DFT results

At the vdW-DF-cx level, Li2ZnBr4 (P-42m) shows a ΔHf of -1.45 eV/atom. At the BEEF-vdW level, Sr3InO (Pm-3m) shows a lowest Γ-point phonon frequency excluding acoustic modes (imaginary reported as negative) of 79.95 cm-1. At the GFN1-xTB (tight binding) level, monoclinic ordered Si0.5Ge0.375Sn0.125 (Cm) shows a mean atomic volume of 24.4 Å³/atom. At the r2SCAN+SOC level, tetragonal Cu3GeS4 (I-42m) shows a mean density of states in a window of roughly ±0.2 eV centred on EF of 0.572 states/eV per atom. At the r2SCAN level, tetragonal La2PdZnAs2O2 (P-4m2) (biaxial ε∥ = +1.6%, (110) plane) shows a mean atomic volume of 19.1 Å³/atom. According to PBEsol, BaSr2CaSe4 (Cmmm) (-1.5% biaxial strain in the (010) plane) has a static dielectric constant ε0 of 11.9. According to HSE06, tetragonal Ti3WZn2 (P4/mmm) has a mean density of states in a window of roughly ±0.2 eV centred on EF of 0.560 states/eV per atom. According to PBEsol, tetragonal TaPtZn2 (P4mm) (remark: without LO-TO splitting) has a highest Γ-point phonon frequency of 209 cm-1. At the HSE06 level, orthorhombic VRh (Cmmm) (ε_biax = +4.5% in the (100) plane, all other strains zero) (remark: without LO-TO splitting) shows a highest Γ-point phonon frequency of 332 cm-1. According to MACE-MPA-0 (machine-learned potential), rhombohedral LiSc2NbO6 (R3) has a mean atomic volume of 12.0 Å³/atom. At the HSE06 level, GaAl3BAs5 (R3m) (+1.5% biaxial strain in the (0001) plane) shows an a-axis lattice constant of 3.956 Å, a c lattice constant of 47.85 Å, a density ρ of 4.118 g cm⁻³, a ⟨dNN⟩ of 2.358 Å, a shortest As–neighbor distance in the first coordination shell of 2.072 Å and a longest center-to-vertex distance in the As coordination polyhedron of 2.469 Å. According to PBEsol, orthorhombic Zr4CN (Cmmm) (biaxial ε∥ = -1%, (010) plane) has a lowest Γ-point phonon frequency excluding acoustic modes (imaginary reported as negative) of 53.72 cm-1. According to HISS, inverse perovskite Sc3InN has a mean density of states in a window of roughly ±0.2 eV centred on EF of 0.413 states/eV per atom. According to PBEsol, MgHg5ZnTe7 (R3m) has a mean atomic volume of 33.4 Å³/atom. According to HSE12s+SOC, tetragonal Mo2Ag2Cu (I4mm) (pressure: 12 GPa) has a mean atomic volume of 14.4 Å³/atom. According to SevenNet-l3i5 (machine-learned potential), W3Te (Pm-3n) has a ΔHf of 0.65 eV/atom. At the PBEsol level, tetragonal CsMg2Cd2P3 (P4mm) (remark: doubtful) shows a static dielectric constant ε0 of 17.8. According to PBEsol, rhombohedral Cd3HgS2Se2 (R3m) (biaxial ε∥ = +2%, (10-10) plane) has an elastic strain energy of 4.898 meV per atom and a ⟨σ∥⟩ (tension positive) of 1.473 GPa. At the r2SCAN level, trigonal Rb2KCl3 (P-3m1) shows an electron band mass of 0.44 m0. At the r2SCAN+D3(BJ) level, trigonal ZrTiSnSe6 (P3m1) (uniaxially strained by +1.5% along [0001], zero transverse strain) shows an elastic strain energy of 0.562 meV per atom and a σ_uniaxial (tensile > 0) of 0.476 GPa. At the HSE06 level, tetragonal Li2LaAlO4 (I-42m) (remark: without LO-TO splitting) shows a highest Γ-point phonon frequency of 703 cm-1. According to PBEsol, monoclinic BaSrSn2Se4 (P2/m) (remark: doubtful) has a direction-averaged optical dielectric constant of 9.698 and an orientationally averaged refractive index in the long-wavelength limit of 3.114. According to r2SCAN, orthorhombic InAl2P3 (Imm2) (biaxial ε∥ = +1.2%, (001) plane) has a mean atomic volume of 22.3 Å³/atom. According to PBEsol, monoclinic InGa2AlP4 (C2/m) has a ΔHf of -0.07 eV/atom. At the AM05 level, Na2LiPSe4 (I-4) shows a hole effective mass mh* harmonically averaged over directions of 0.950 m0. At the r2SCAN+rVV10 level, ZnGa4As4S (R3m) shows a calculated direct band gap of 1.088 eV. According to SevenNet-0 (machine-learned potential), LaZnAl (Imm2) (-1% biaxial strain in the (001) plane) has a lowest Γ-point phonon frequency excluding acoustic modes (imaginary reported as negative) of 39.15 cm-1. According to r2SCAN+D3(BJ), CuSeO3 (P-1) (at 6 GPa) (remark: not the ground state) has an a-axis lattice constant of 3.509 Å, a b lattice parameter of 5.348 Å, a c lattice constant of 6.596 Å, a density ρ of 5.410 g cm⁻³, a ⟨dNN⟩ of 1.754 Å and a shortest O–neighbor distance in the first coordination shell of 1.670 Å. At the vdW-DF3-opt2 level, tetragonal CaPbTe2 (P4/mmm) shows a hole effective mass mh* harmonically averaged over directions of 0.128 m0. At the MACE-MPA-0 (machine-learned potential) level, tetragonal Ba3Lu2O7 (I4/mmm) (biaxial ε∥ = +2%, (110) plane) (remark: without LO-TO splitting) shows a highest Γ-point phonon frequency of 495 cm-1. According to PET-OMAD-S (machine-learned potential), tetragonal Hf3Te2 (I4/mmm) (remark: doubtful: it includes the strain energy of another functional's geometry) has a ΔHf of -0.63 eV/atom. According to PBEsol, TiV2TaC4 (Pmm2) has a lowest Γ-point phonon frequency excluding acoustic modes (imaginary reported as negative) of 142.0 cm-1.